Computed values

Hg3TeSe2 [Pm] was studied in MS-B86bl (remark: doubtful: it includes the strain energy of another functional's geometry), where its formation energy per atom equals -0.18 eV/atom.
BaAgSn [P4/nmm] was studied in SevenNet-l3i5 (machine-learned potential), where its elastic stiffness constant C44 equals 8.86 GPa, its Poisson's ratio (Voigt–Reuss–Hill average) equals 0.338, its polycrystalline longitudinal elastic wave velocity vl equals 2.647 km s⁻¹, its isotropic aggregate VS equals 1.309 km s⁻¹ and its Debye temperature ΘD from the average sound velocity equals 137.2 K.
Within PBEsol, In3Ga2P2Sb3 [R3m] is found to have a lowest optical phonon frequency at Γ (imaginary shown as negative) of 26.74 cm^-1.
A neutral indium vacancy defect (next to 9 In and 3 Mg) in Mg2In3 [R-3m] (35-atom simulation cell) was studied in r2SCAN, where its mean radial shift ⟨Δr⟩ of the defect's first neighbours (negative if inward) equals -0.080 Å and its maximum host-atom displacement equals 0.158 Å.
Within HSE06, IrRh4Al5 [P4/mmm] (remark: doubtful: it includes the strain energy of another functional's geometry) is found to have a formation energy per atom of -1.32 eV/atom.
The (100) surface of TiSiO4 [P-421m] (8.7 Å film) was studied in r2SCAN, where its E_surf equals 0.89 J/m².
Within MS-PBEl, Si5C7 [Pmm2] is found to have a density of electronic states g(E) within roughly 0.4 eV on either side of the Fermi level of 0.107 states/eV per atom.
A two-dimensional structure of Sn2InSbTe5 [Cmc2_1] (2-layer) was studied in rVV10, where its VBM depth below vacuum equals 4.59 eV.
Within r2SCAN, a (11-20)-oriented KCd2Zn2As3 surface [R-3m] (t_film = 4.2 Å) is found to have an electron affinity of 2.60 eV.
Within TASK, germanium on the gallium site in AgGaSTe [I2_12_12_1] (25% Ge substitution) is found to have a theoretical widest gap in the density of states around EF of 0.515 eV and a theoretical highest occupied to lowest unoccupied eigenvalue gap of 0.000 eV.
Within PBEsol, a (11-20) film of SrBiO3 (about 12 Å thick (on the ordered crystal's own axes), with Se for the outermost O) is found to have an average nearest-neighbor distance of 2.238 Å, a distance between the outermost atomic planes of 12.73 Å and a distance from a substituent to the closest unsubstituted atom of the slab of 2.551 Å.
A neutral strontium vacancy defect (site 1 of 5) in Sr5Ca3Si4 [Pm] (24-atom simulation cell) was studied in TASK (remark: doubtful: differences from other cells or methods may come from unequal k-meshes, smearings or other settings), where its largest atomic spin magnetic moment equals 0.194 Bohr magnetons.
Within HSE06, a (1 0 0)-oriented MgZr2In surface [I4/mmm] (t_film = 4.4 Å) (remark: doubtful: it includes the strain energy of another functional's geometry) is found to have an E_surf of 1.43 J/m².
In3GaTe4 [R-3m] was studied in PBEsol, where its bulk elastic modulus equals 49 GPa.
The (110) surface of CoSn4 [I41/acd] (6.5 Å film) was studied in HSE06, where its density of electronic states g(E) within roughly 0.2 eV on either side of the Fermi level equals 0.491 states/eV per atom.
Within PBEsol, a (10-10)-oriented Sc2Pd4ZnIn surface [R-3m] (t_film = 5.2 Å) is found to have an E_surf of 1.48 J/m².
Within r2SCAN, a neutral molybdenum vacancy defect (next to 6 Nb and 2 Ti) in TiNb5Mo6 [Immm] (24-atom simulation cell, with respect to the elemental phases) is found to have an E_form of 2.90 eV.
a (1 1 1)-oriented cubic ceria surface (t_film = 15.6 Å) was studied in r2SCAN+SOC, where its electron affinity equals 4.49 eV. In experiments on CeO2 (Fm-3m), the electron affinity is 4 eV (from conduction band minimum versus vacuum).
A neutral Se vacancy in BeZn3S2Se2 [Cmm2] (32-atom cell, from the pure elements) was studied in LDA (remark: doubtful: it includes the strain energy of another functional's geometry), where its E_form equals 3.82 eV.
a (11-20)-oriented RuNiCu2 surface [R3m] (t_film = 6.4 Å) was studied in r2SCAN (remark: doubtful: the cells may be in different spin or electronic states, so their differences needn't come from the stated change), where its density of electronic states g(E) within roughly 0.2 eV on either side of the Fermi level equals 0.769 states/eV per atom.
The (100) surface of Ni4Zn3Ge [I4/mmm] (9.6 Å film) was studied in r2SCAN, where its density of electronic states g(E) within roughly 0.2 eV on either side of the Fermi level equals 0.515 states/eV per atom.
A sheet of HfPt2S3Se3 [Cm] (1 layer) was studied in HSE03 (remark: doubtful), where its VBM depth below vacuum equals 5.98 eV.
In4Ga2PAs5 [P1] was studied in r2SCAN+rVV10, where its theoretical widest gap in the density of states around EF equals 0.315 eV and its theoretical highest occupied to lowest unoccupied eigenvalue gap equals 0.315 eV.
Within HSE12, the (11-20) surface of CoPt2Pd [R-3m] (6.8 Å film) is found to have a theoretical band gap of 0.00 eV.